Computed values

r2SCAN+rVV10 gives Al6Ge5 in R-3c a ρ_calc of 3.97 g/cm³, an energy above the lowest-energy combination of other phases of 47 meV per atom and a cohesive energy of the solid of 3.84 eV/atom. r2SCAN+rVV10 gives an orthorhombic ordered Sn0.5Ge0.5Se(001) slab in Pmc21, #26 a surface energy of 0.29 J m-2. r2SCAN+rVV10 predicts that orthorhombic Cd4HgSe4S in Imm2, #44 has a B_0 of 55 GPa. DFT-r2SCAN predicts that a hexagonal SnRhEr(10-10) slab in P-62m, #189 has a workfunction of 3.69 eV. DFT-r2SCAN predicts that Mn7AuN2 in P4/mmm has a calculated band gap of 0.00 eV. DD-RSH-CAM with spin-orbit coupling predicts that tetragonal Zn2AgTlS4 in I-42m, #121 has a calculated lowest direct band-to-band transition energy minus band gap in DD-RSH-CAM of 0.00 eV. the study of a defect (r2SCAN, against HSE06's band edges) predicts that beryllium in an interstitial position (Be_i) in K2NiF4-type C2S has a ΔE_f of the defect at midgap under optimal growth conditions for its formation of 3.09 eV and an energy to form the interstitial from its elemental reservoir at a mid-gap Fermi level of 2.23 eV. r2SCAN, with faces that a learned potential relaxed and DFT didn't predicts that NbV4Ni4P4 in I4/m (face: (0 0 1)) has a formation energy of a 5 nm nanoparticle from MLIP-relaxed slabs (no DFT relaxation) of -0.557 eV/atom. PET-MAD corrected by r2SCAN, by classical dynamics at 300 K gives tetragonal Ni4La3P4O2 in I4/mmm, #139 (temperature: 1200) an α_L(300 K) from MD with a DFT-corrected MLIP of 11.2 ×10⁻⁶ K⁻¹. DFT-r2SCAN gives a monoclinic In2AgAsSe2(110) slab in Cc, #9 a surface energy of 0.44 J m-2. DFT-r2SCAN gives a neutral Pt vacancy in Zr7Pt3 in P63mc a net magnetic moment of the vacancy supercell relative to the pristine supercell of 0.00 Bohr magnetons. DFT-r2SCAN predicts that rhombohedral Cd3Au3Y2 in R3m, #160 has a shear elastic modulus of 16 GPa and a Young's modulus of 45 GPa.